Calculated properties

1. GaAs:Hg (F-43m, [Hg] = 1.4×10²¹ cm⁻³, 6.25% of the Ga sublattice), periodic dopants in the neutral charge state, lattice vectors of the r2SCAN-relaxed undoped host, spin-orbit effects omitted: HSE06 on r2SCAN geometries (remark: not checked against measurements) Fermi level below the valence band edge (undoped host with as many holes in rigid bands) 0.354 eV, density of states at the Fermi level (undoped host with as many holes in rigid bands) 6.2e+21 per eV per cm³